First-principles data

At the DFT (r2SCAN) level, La3Ni2Si4 (C2/m) shows a perceptual lightness L* of 71, a CIE 1976 a* coordinate of 0.00, a color parameter b* of -2 and a CIE 1976 a,b chroma of 2.
At the r2SCAN+rVV10 level, monoclinic Tl3ThCl7 (#8) shows a me* of 4.80 m₀.
According to r2SCAN+rVV10, monoclinic Rb2TcI2Br4 (#12) has a mh* normal to the bc plane of 0.73 m₀, a hole eff. mass (c direction) of 1.9 m₀ and an effective hole mass parallel to b of 2.0 m₀.
According to DFT (r2SCAN), rhombohedral Eu3BiHf4O14 (#166) has a volume magnetization μ0M of 0.71 T.
According to DFT (r2SCAN), monoclinic IrPd2Ga8 (#12) has a density of states at the Fermi energy of 0.31 per eV per atom.
At the hybrid DFT (HSE06) level, triclinic C5H9N9O2S (#2) shows a calculated electronic band gap of 3.69 eV.
At the DFT (r2SCAN) level, monoclinic BaPdZrS3 (#11) shows a density of states at the Fermi energy of 0.037 per eV per atom.
According to DFT (r2SCAN), tetragonal Rh4PtZn2Sn (#123) has an occupation n_5s per Sn atom of 1.3, an occupied Sn 5s band centre relative to EF of -8.74 eV, an occupation n_5p per Sn atom of 2.8 and an occupied Sn 5p band centre relative to EF of -4.50 eV.
At the r2SCAN shifted to the HSE06 gap level, triclinic Zr2ON2 (#1) shows a long-wavelength limit of the optical refractive index n∞ of 2.56, an ε_inf of 6.57, a real refractive index (589 nm) of 2.69, a birefringence Δn at long wavelengths of 0.030, a refractive-index anisotropy at 589 nm of 0.037 and an Abbe number of 16.
According to DFT (r2SCAN), tetragonal CaAg6Ga2 (#123) has a reflectivity (450 nm) of 66 %, a reflectivity (550 nm) of 76 %, a reflectivity (633 nm) of 79 % and a reflectivity (650 nm) of 79 %.
According to r2SCAN+rVV10, orthorhombic Rb2AuVSe4 (#70) has a Bader volume averaged over Rb sites of 28.0 Å³, a Bader volume averaged over Au sites of 26.0 Å³, a Bader volume averaged over V sites of 10.5 Å³ and a Bader volume averaged over Se sites of 36.2 Å³.
At the r2SCAN + spin-orbit coupling level, rhombohedral BiZn2SbO6 (#146) shows a spin splitting of the valence band of 0.00 meV, a coefficient α of the SOC-induced valence-band spin splitting of 0.10 eV Å, a spin splitting ΔCB of 8 meV and a spin-splitting parameter α of the conduction band of 0.27 eV Å.